Calculated properties

(010)-oriented orthorhombic cadmium stannate surface, film 5.0 angstroms in thickness
functional: PBE
electron affinity: 4.74 eV

(100)-oriented orthorhombic Al2As5Ga3 surface (space group Imm2, #44), film 6.1 angstroms in thickness
functional: PBE
electron affinity: 4.80 eV

MgZnO2 (space group Cm), (010) surface, 8.3 Å film
functional: optB88-vdW
electron affinity: 3.52 eV

(111)-oriented antifluorite sodium oxide surface, film 12.8 angstroms in thickness
functional: PBE
electron affinity: 1.03 eV

MgHfTiO5 (space group C2/m), (100) surface, 10.0 Å film
functional: PBEsol
electron affinity: 4.68 eV

(100)-oriented tetragonal hafnium oxide surface, film 9.0 angstroms in thickness
functional: PBE
electron affinity: 1.93 eV
experiment: HfO2 (phase not stated): electron affinity = 2.7 eV

monoclinic BiSb3Sn2Te8 (space group Pm, #6), 2D sheet, 2-layer
functional: rev-vdW-DF2
electron affinity: 4.53 eV

CdS, (11-20) film, about 8 Å thick
functional: LDA
electron affinity: 4.57 eV

monoclinic BiGeSbTe4 (space group P2/m, #10), 2D sheet, 1-layer
functional: rev-vdW-DF2
electron affinity: 4.33 eV

monoclinic SSeW (space group Cm, #8), 2D sheet, 3-layer
functional: LDA
remark: doubtful
electron affinity: 3.66 eV

(10-10)-oriented wurtzite magnesium telluride surface, film 12.0 angstroms in thickness
functional: LDA
electron affinity: 3.87 eV

1T-hafnium disulfide (space group P-3m1, #164), 2D sheet, 1-layer
functional: LDA
electron affinity: 5.58 eV

(100)-oriented orthorhombic AlAs2In2Sb surface (space group Imm2, #44), film 4.4 angstroms in thickness
functional: LDA
electron affinity: 3.93 eV

monoclinic HfZrO4 (HZO) (space group P21/c, #14), (001) face, film 10.7 angstroms in thickness
functional: r²SCAN
electron affinity: 2.67 eV

(11-20)-oriented trigonal CdS2Zn surface (space group P3m1, #156), film 3.9 angstroms in thickness
functional: PBEsol
electron affinity: 3.62 eV

monoclinic Mo2S6W (space group Cm, #8), 2D sheet, 2-layer
functional: PBE
remark: doubtful
electron affinity: 4.05 eV